GaAs in F-43m, ordered alloy with Si on 1 of 8 As sites, neutral Ga8As7Si cell of symmetry F-43m by PBEsol → average lattice parameter a referred to the host unit cell 5.652 Å
AlN in P63mc, ordered alloy with Fe on 1 of 8 Al sites, wurtzite structure, neutral Al7FeN8 cell of symmetry P3m1 by r2SCAN → average lattice parameter a referred to the host unit cell 3.120 Å, c_avg (host-cell basis) 5.006 Å, local magnetic moment on Fe 3.89 μ_B, volume change per Fe atom relative to the pure host 2.7 Å³
InP (indium(III) phosphide) in F-43m, no. 216, ordered alloy formed by replacing 1 out of every 4 In atoms with Ga, P-43m In3GaP4 simulation cell, zero net charge by r2SCAN → average lattice parameter a referred to the host unit cell 5.792 Å, volume change per Ga atom relative to the pure host -11.7 Å³
Si (silicon) in Fd-3m, no. 227, ordered alloy formed by replacing 1 out of every 8 Si atoms with Ge, P-43m Si7Ge simulation cell, zero net charge by RPBE → average lattice parameter a referred to the host unit cell 5.531 Å
GaN (gallium(III) nitride) in P6_3mc, no. 186, ordered alloy formed by replacing 1 out of every 8 Ga atoms with Be, WZ structure, P3m1 Ga7BeN8 cell, charge state q = 0 by RPBE → average lattice parameter a referred to the host unit cell 3.198 Å, c_avg (host-cell basis) 5.211 Å